A surface O atom (bonded to 3 Zr, and to Zr of the adsorbate; 0.9 Å below the adsorbate-free surface's top heavy atom) beside the adsorbed product of the step O-H* + O-Zr(C5H5)(NMe2)2* → (O)2Zr(C5H5)(NMe2)* + HNMe2 (earlier: ZrCp(NMe2)3 binds at O-H and loses NMe2 as HNMe2) on hydroxylated m-ZrO₂(1̄11) at a bridging OH coverage of 4.5 nm⁻² (adsorption density 0.75 nm⁻²) was studied in r2SCAN+rVV10 (remark: the product may have lower forms), where its minimum bond distance r_min(O–Zr) equals 2.12 Å, its longest O–Zr bond equals 2.39 Å and its O–Zr bond length to the adsorbate equals 2.53 Å.